Calculated properties

Within MACE-MPA-0 (machine-learned potential), monoclinic CrFeMn2Zr2 (C2/m) (remark: without LO-TO splitting) is found to have an ω_max(Γ) of 339 1/cm.